DFT results

Si: the Si(001) surface with 1 C, 2 Si and 2 H added, structure f97d5d; PBEsol; energy change from the start: -0.87 eV